Computed values

Formula  Case  Theory  Remark  Mean anion displacement between the two polarization states, relative to the cations [angstrom]  Effective anion charge averaged over the switching path [e]
polar Pca2₁ phase of ZrO2 with 6.25 cat.% Ga and 6.25 cat.% Ta  zero external stress, single Zr28Ga2Ta2O64 SQS cell, concerted ferroelectric switching by O migration across the cation layers via Pbcm  r2SCAN+rVV10  -  0.753  -2.02
ZrO2:Ca (Pca2₁, 3.12% cation-site substitution, 1.56% of O sites vacant for charge balance)  (111) layer under equibiaxial strain of +1%, one Zr31CaO63 special quasi-random cell, domain-wall-free polarization reversal through the tetragonal phase  r2SCAN+rVV10  -  0.510  -1.97
polar orthorhombic (Pca21) Hf0.5Zr0.5O2 with La on 12.5% of the cation sites and Nb on 12.5% of the cation sites  stress-free, one quasi-random Hf12Zr12La4Nb4O64 cell, uniform polarization reversal through the tetragonal structure  r2SCAN+rVV10  -  0.536  -1.98
ZrO2:Ba (Pca2₁, 3.12% cation-site substitution, 1.56% of O sites vacant for charge balance)  (111) film, -1% biaxial strain, Zr31BaO63 SQS cell, homogeneous polarization switching with polar and spacer layers interchanged  r2SCAN+rVV10  -  0.549  -1.97
polar orthorhombic (Pca21) Hf0.5Zr0.5O2 with Te on 6.25% of the cation sites  σ = 0, one Hf15Zr15Te2O64 SQS supercell, coherent polarization reversal with polar/spacer layer exchange  r2SCAN+rVV10  -  0.557  -1.88
yttrium- and cerium-doped Pca2_1 HfO2 with the two dopants on 12.5% and 6.25% of the cation sites respectively and 3.12% of the O sites vacant for charge compensation  zero external stress, single Hf26Y4Ce2O62 SQS cell, concerted ferroelectric switching by O migration across the cation layers via Pbcm  r2SCAN+rVV10  the polar phase is strongly distorted  0.895  -2.01
polar orthorhombic (Pca21) ZrO2 with Gd on 6.25% of the cation sites and compensating vacancies on 1.56% of the O sites  (001) film at +3% biaxial strain, one quasi-random Zr30Gd2O63 cell, uniform polarization reversal through the tetragonal structure  r2SCAN+rVV10  the tetragonal structure is no minimum here, so the path may pass by others  0.445  -1.85
ZrO2:Ni (Pca2₁, 3.12% cation-site substitution, 1.56% of O sites vacant for charge balance)  zero external stress, single Zr31NiO63 SQS cell, concerted ferroelectric switching by O migration across the cation layers via Pbcm  r2SCAN+rVV10  -  0.715  -2.00
wurtzite AlN alloyed with In at 16.7% of the cation sites  (0001) film with ε_xx = ε_yy = +2% in the film plane, one Al40In8N48 SQS supercell, all dipoles reversed together via the layered hexagonal structure  r2SCAN+rVV10  -  1.145  -3.02
polar Pca2₁ phase of HfO2 with 12.5 cat.% La and 12.5 cat.% Nb  σ = 0, one Hf24La4Nb4O64 SQS supercell, coherent polarization reversal with polar/spacer layer exchange  r2SCAN+rVV10  -  0.543  -1.96
w-GaN with 18.8% Zr and 6.25% compensating vacancies on the cation sublattice  no applied stress, one quasirandom Ga36Zr9N48 supercell, single-domain homogeneous reversal by way of the h-BN-type structure  r2SCAN+rVV10  includes an atom's hop to another site  1.212  -3.03
wurtzite AlN with In on 33.3% of the cation sites  (0001) film at -3% biaxial strain, one quasi-random Al32In16N48 cell, uniform polarization reversal through the layered hexagonal structure  r2SCAN+rVV10  -  1.377  -2.89